crystal, space group, theory, photon-energy span of the hyperbolic band [eV], C* value in CIELAB colour space, color coordinate L*, a* (redness/greenness), color coordinate b*, "minimum principal-axis plasma energy ħω_p,min [eV]"
SrMg2Pt, Cmcm, DFT-r2SCAN, 0.00, 6, 81, 2, 6, 3.48